Computed values

Compound & Theory & Remark & Result \\
\hline
melt-quenched amorphous Ge$_{36}$Te$_{39}$S$_{25}$ & r²SCAN with HSE06's shift & a learned potential made the glass; this method failed a lab check: Tauc gap, between like materials & calculated Tauc gap 0.716 eV \\
amorphous Si65Ca35 oxynitride with 22% N & r²SCAN with HSE06's shift & a learned potential made the glass & calculated Tauc gap 5.767 eV; refractive index at 633 nm 1.700 \\
melt-quenched amorphous 51Ta$_{2}$O$_{5}$–49Ga$_{2}$O$_{3}$ (mol%) & r²SCAN with HSE06's shift & a learned potential made the glass & calculated Tauc gap 4.791 eV; refractive index at 633 nm 1.966 \\
amorphous Al53Mg47 oxynitride with 47% N & r²SCAN with HSE06's shift & a learned potential made the glass & calculated Tauc gap 3.211 eV; refractive index at 633 nm 1.898 \\
melt-quenched amorphous 26.6Al$_{2}$O$_{3}$–50.6SiO$_{2}$–22.8HfO$_{2}$ (mol%) & r²SCAN with HSE06's shift & a learned potential made the glass & calculated Tauc gap 6.151 eV; refractive index at 633 nm 1.673 \\
melt-quenched amorphous 67.5TiO$_{2}$–21.2Nb$_{2}$O$_{5}$–11.3Ta$_{2}$O$_{5}$ (mol%) & r²SCAN with HSE06's shift & a learned potential made the glass & calculated Tauc gap 4.104 eV; refractive index at 633 nm 2.296 \\
amorphous Si85Al15 oxide & r²SCAN with HSE06's shift & a learned potential made the glass & calculated Tauc gap 7.245 eV; refractive index at 633 nm 1.486 \\
melt-quenched amorphous 35.4TiO$_{2}$–4.2La$_{2}$O$_{3}$–60.4TeO$_{2}$ (mol%) & r²SCAN with HSE06's shift & a learned potential made the glass & calculated Tauc gap 3.616 eV; refractive index at 633 nm 2.208 \\
amorphous Hf66Y29Al5 oxide & r²SCAN with HSE06's shift & a learned potential made the glass & calculated Tauc gap 5.446 eV; refractive index at 633 nm 2.041 \\
melt-quenched amorphous Ge$_{13}$Se$_{65}$Te$_{22}$ & r²SCAN with HSE06's shift & a learned potential made the glass; this method failed a lab check: Tauc gap, between like materials & calculated Tauc gap 1.224 eV \\
amorphous Si68Al18P14 oxide & r²SCAN with HSE06's shift & a learned potential made the glass & calculated Tauc gap 7.299 eV; refractive index at 633 nm 1.475 \\
melt-quenched amorphous Si$_{0.65}$Al$_{0.25}$B$_{0.1}$O$_{0.73}$N$_{0.73}$ & r²SCAN with HSE06's shift & a learned potential made the glass & calculated Tauc gap 5.026 eV; refractive index at 633 nm 1.800 \\